With PET-OMat-S (machine-learned potential), we obtain for CoCu5 [Pm] a Voigt–Reuss–Hill shear modulus of 54.62 GPa, a Young's modulus (Voigt–Reuss–Hill average) of 146.1 GPa, a ν_VRH of 0.337, a polycrystalline longitudinal sound velocity of 4.987 km/s, a transverse acoustic velocity vT in polycrystalline form of 2.471 km/s and a Debye temperature derived from elastic moduli of 364.2 K.
Calculations on Na3MoO3F3 [#146] with CHGNet 0.3.0 (machine-learned potential) yield a Voigt–Reuss–Hill shear modulus of 16.18 GPa, a Young's modulus (Voigt–Reuss–Hill average) of 42.44 GPa, an elastic stiffness constant C11 of 62.13 GPa, an elastic stiffness constant C12 of 30.95 GPa, an elastic stiffness constant C13 of 25.11 GPa and an elastic stiffness constant C33 of 53.73 GPa.
Calculations on Ag2Zn2InGaS6 [#1] with PET-OMAD-S (machine-learned potential) yield a Voigt–Reuss–Hill shear modulus of 22.35 GPa, a Young's modulus (Voigt–Reuss–Hill average) of 60.32 GPa, a maximum zone-centre phonon frequency ω_max of the modelled cell of 361.1 cm⁻¹, a mixing enthalpy with respect to Cm AgZnGaS3 and Cm AgZnInS3 of 1.616 meV atom⁻¹, a ν_VRH of 0.350 and a polycrystalline longitudinal sound velocity of 4.535 km/s.
With r2SCAN, we obtain for MgAlFe2Ni4C2 [I4/mmm] (remark: doubtful: a missing or small moment may come from starting with too little spin, or none) a Voigt–Reuss–Hill shear modulus of 108.7 GPa, a Young's modulus (Voigt–Reuss–Hill average) of 279.6 GPa and a mixing enthalpy with respect to P4/mmm MgFeNi2C and P4/mmm AlFeNi2C of 44.57 meV atom⁻¹.